DFT results

[r2SCAN+rVV10] a 5-atom Nb cluster on bare TiN(111), ending in Ti, lowest form found, unreacted with the surface (remark: this method missed its lab check; the slab's magnetism may be an artefact): per-atom energy with the bulk metal as zero = 0.75 eV, per-atom atomisation energy of the adsorbed cluster into gas-phase atoms, leaving the clean slab = 6.01 eV, ΔE of fission into supported clusters of size 3 and 2 = 0.99 eV